Task: estimate the TASK on r2SCAN+rVV10 geometries result for the Al(111)/w-AlN(0001)/Al(111) capacitor in short circuit (10 cation planes thick, fcc Al strained to fit the film, abrupt single-domain model) (remark: not checked against measurements; an electrode reconstructed).
Answer: out-of-plane electric field in the film (negative if it opposes the polarization) 0.6 MV/cm

Q: What does r2SCAN+rVV10 give for a zero-bias MIM junction of FE Hf$_{0.5}$Zr$_{0.5}$O$_{2}$(111) (Pca2_1) with Ru(0001) on both sides (6 cation planes thick, ordered alloy, hcp Ru strained to fit the film, abrupt single-domain model, polarization counted from cubic fluorite, with Y in place of all the outermost cations and 1/2 O removed for each outermost cation at its top interface, polarized away from the top interface) (remark: not checked against measurements)?
A: The out-of-plane electric field in the film (negative if it opposes the polarization) is -3.6 MV/cm.

Q: What does RPBE on r2SCAN+rVV10 geometries give for a zero-bias MIM junction of FE Hf$_{0.5}$Zr$_{0.5}$O$_{2}$(001) (Pca2_1) with W(110) on both sides (8 cation planes thick, ordered alloy, bcc W strained to fit the film, abrupt single-domain model, polarization counted from cubic fluorite, with Al in place of all the outermost cations and 1/2 O removed for each outermost cation at its top interface, polarized toward the top interface) (remark: not checked against measurements)?
A: The out-of-plane electric field in the film (negative if it opposes the polarization) is -0.5 MV/cm.

Q: What does LDA on r2SCAN+rVV10 geometries give for the ZrN/Al$_{0.67}$Sc$_{0.33}$N/ZrN stack in short circuit ((0001)-oriented wurtzite film, N-terminated (111) electrodes) (8 cation planes thick, ordered alloy with zigzag chains of the rarer cation, rock-salt ZrN strained to fit the film, abrupt single-domain model) (remark: not checked against measurements; an electrode reconstructed)?
A: The out-of-plane electric field in the film (negative if it opposes the polarization) is -4.1 MV/cm.

Q: What does r2SCAN+rVV10 give for the TaN/Al$_{0.75}$Y$_{0.25}$N/TaN stack in short circuit ((0001)-oriented wurtzite film, N-terminated (111) electrodes) (8 cation planes thick, ordered alloy with zigzag chains of the rarer cation, rock-salt TaN strained to fit the film, abrupt single-domain model) (remark: not checked against measurements; the electrode is strained by up to 7.8%; an electrode reconstructed)?
A: The out-of-plane electric field in the film (negative if it opposes the polarization) is 1.7 MV/cm.

Q: What does RPBE on r2SCAN+rVV10 geometries give for a shorted capacitor of wurtzite Al0.67Sc0.33N (0001) on Ti-ended TiN(111) and under Ru(0001) (8 cation planes thick, ordered alloy with zigzag chains of the rarer cation, rock-salt TiN and hcp Ru strained to fit the film, abrupt single-domain model, polarized away from the top interface) (remark: not checked against measurements; the bottom electrode is strained by up to 5.6%)?
A: The out-of-plane electric field in the film (negative if it opposes the polarization) is 0.7 MV/cm.

Q: What does PBEsol on r2SCAN+rVV10 geometries give for a shorted metal-ferroelectric-metal structure of Pca2_1 ZrO$_{2}$(111) with Mo-terminated MoN(0001) as top and bottom electrodes (6 cation planes thick, NiAs-type MoN strained to fit the film, abrupt single-domain model, polarization counted from cubic fluorite) (remark: not checked against measurements; the film became distorted at an interface)?
A: The out-of-plane electric field in the film (negative if it opposes the polarization) is -1.3 MV/cm.

Task: estimate the TASK on r2SCAN+rVV10 geometries result for a short-circuited SrRuO$_{3}$/BaTiO$_{3}$/SrRuO$_{3}$ (001) capacitor with a tetragonal P4mm film and SrO-terminated electrodes (17 cation planes thick, ending in TiO2, cubic perovskite SrRuO3 strained to fit the film, abrupt single-domain model, with Zr in place of all the outermost cations at its top interface, polarized away from the top interface) (remark: not checked against measurements; a band edge is near the Fermi level in r2SCAN+rVV10, so carriers may spill into the film).
Answer: out-of-plane electric field in the film (negative if it opposes the polarization) -2.2 MV/cm

Q: What does RPBE on r2SCAN+rVV10 geometries give for tetragonal (P4mm) PbZr$_{0.5}$Ti$_{0.5}$O$_{3}$(001) sandwiched between short-circuited Ag(001) electrodes (17 cation planes thick, ending in (Zr,Ti)O2, ordered alloy, fcc Ag strained to fit the film, abrupt single-domain model) (remark: not checked against measurements; sensitive to the k-mesh; a band edge is near the Fermi level in r2SCAN+rVV10, so carriers may spill into the film)?
A: The out-of-plane electric field in the film (negative if it opposes the polarization) is -4.5 MV/cm.

Q: What does RPBE on r2SCAN+rVV10 geometries give for (0001)-oriented wurtzite-type Al$_{0.75}$Sc$_{0.25}$N between Zr-terminated ZrB$_{2}$(0001) electrodes at zero bias (8 cation planes thick, ordered alloy with zigzag chains of the rarer cation, AlB2-type ZrB2 strained to fit the film, abrupt single-domain model) (remark: not checked against measurements; carriers spilled into the film in r2SCAN+rVV10, so barriers and fields reflect a pinned band edge, not the interface)?
A: The out-of-plane electric field in the film (negative if it opposes the polarization) is 10.3 MV/cm.

Q: What does PBEsol on r2SCAN+rVV10 geometries give for the RhAl/Al$_{0.67}$Sc$_{0.33}$N/RhAl stack in short circuit ((0001)-oriented wurtzite film, Rh-terminated (001) electrodes) (8 cation planes thick, ordered alloy with zigzag chains of the rarer cation, CsCl-type RhAl strained to fit the film, abrupt single-domain model) (remark: not checked against measurements; the electrode is strained by up to 5.3%)?
A: The out-of-plane electric field in the film (negative if it opposes the polarization) is -4.9 MV/cm.

Task: estimate the r2SCAN+rVV10 result for the Al(111)/w-Al$_{0.67}$Sc$_{0.33}$N(0001)/Al(111) capacitor in short circuit (8 cation planes thick, ordered alloy with zigzag chains of the rarer cation, fcc Al strained to fit the film, abrupt single-domain model, with 1/3 N removed for each outermost cation at its top interface, polarized toward the top interface) (remark: not checked against measurements; an electrode reconstructed).
Answer: out-of-plane electric field in the film (negative if it opposes the polarization) -1.9 MV/cm

Task: estimate the PBEsol on r2SCAN+rVV10 geometries result for a zero-bias MIM junction of FE Hf$_{0.5}$Zr$_{0.5}$O$_{2}$(001) (Pca2_1) with Mo(110) on both sides (8 cation planes thick, ordered alloy, bcc Mo strained to fit the film, abrupt single-domain model, polarization counted from cubic fluorite, with Nb in place of all the outermost cations and 1/2 O added for each outermost cation at its top interface, polarized away from the top interface) (remark: not checked against measurements).
Answer: out-of-plane electric field in the film (negative if it opposes the polarization) -3.3 MV/cm

Task: estimate the r2SCAN+rVV10 result for a zero-bias MIM junction of FE ZrO$_{2}$(001) (Pca2_1) with Ti(0001) on both sides (8 cation planes thick, hcp Ti strained to fit the film, abrupt single-domain model, polarization counted from cubic fluorite) (remark: not checked against measurements; the film became distorted at an interface).
Answer: out-of-plane electric field in the film (negative if it opposes the polarization) -0.5 MV/cm

Task: estimate the PBEsol on r2SCAN+rVV10 geometries result for a short-circuited capacitor of tetragonal P4mm PbTiO$_{3}$(001) with TiN(001) electrodes (16 cation planes thick, ending in TiO2 below and PbO above, rock-salt TiN strained to fit the film, abrupt single-domain model, polarized toward the top interface) (remark: not checked against measurements; the electrode is strained by up to 8.1%; sensitive to the k-mesh; carriers spilled into the film in r2SCAN+rVV10, so barriers and fields reflect a pinned band edge, not the interface).
Answer: out-of-plane electric field in the film (negative if it opposes the polarization) -0.6 MV/cm

Q: What does LDA on r2SCAN+rVV10 geometries give for a zero-bias MIM junction of FE HfO$_{2}$(001) (Pca2_1) with Ru(0001) on both sides (8 cation planes thick, hcp Ru strained to fit the film, abrupt single-domain model, polarization counted from cubic fluorite) (remark: not checked against measurements; the electrode is strained by up to 6.4%)?
A: The out-of-plane electric field in the film (negative if it opposes the polarization) is 1.0 MV/cm.